First-principles data

TaNbCN (P3m1) (1 + 1 superlattice) was studied in MS2, where its density of states within about 0.4 eV of the Fermi level equals 0.483 states/eV per atom.
Within GGA-PBEsol, CrMoN2 (P63/mmc) is found to have a density of states within about 0.4 eV of the Fermi level of 0.599 states/eV per atom.